Simulation summary

Crystal	Space group	Functional	Line resistivity at 8 nm linewidth and 300 K (square cross-section, r2SCAN) [μΩ·cm]
α-Ca	-	r2SCAN	27.0
AsCu	No. 194	r2SCAN	25.5
In3O6Si	No. 148	r2SCAN	111.5
Nb4RuTa4	No. 139	r2SCAN	21.9
Hf3OZn	No. 63	r2SCAN	30.1
CLa4O3	No. 65	r2SCAN	40.0
Cu3In2	No. 164	r2SCAN	16.0
Sc2MgO	P63/mmc	r2SCAN	30.6
AcGa2Ir3	No. 191	r2SCAN	11.0
B7ReTb3	No. 63	r2SCAN	148.9
KNb6Se8	P-6	r2SCAN	109.6
Ta3Te4	No. 176	r2SCAN	102.6
Al3Nb2Ru	No. 194	r2SCAN	49.0
thiospinel CuRh2S4	-	r2SCAN	226.9
B2Pd5	No. 15	r2SCAN	33.7
Hf3N4Sc	No. 221	r2SCAN	19.4
Ti2CAs	P63/mmc	r2SCAN	38.6
Hf4ZrN5	R-3m	r2SCAN	26.6
rock-salt ScSe	Fm-3m	r2SCAN	62.6
InZr	No. 123	r2SCAN	19.1
La3Os	Pnma	r2SCAN	516.5
Ir3Se8	No. 148	r2SCAN	163.6
IrNiSi	No. 62	r2SCAN	56.2
CuTi2	No. 139	r2SCAN	44.5
CGaHf2	No. 194	r2SCAN	24.9
Al2Mo3Si4	No. 21	r2SCAN	46.3
Pd3Pt3Ti2	No. 194	r2SCAN	138.9
CuAl2-type NiTa2	-	r2SCAN	37.6